Task: estimate the r2SCAN result for orthorhombic GdCmZr$_{2}$O$_{7}$ (space group Imma).
Answer: calculated band gap with spin-orbit coupling 2.58 eV

Task: estimate the r2SCAN+rVV10 result for rhombohedral K$_{4}$Ce$_{3}$ThS$_{8}$ (space group R-3m).
Answer: calculated band gap with spin-orbit coupling 0.00 eV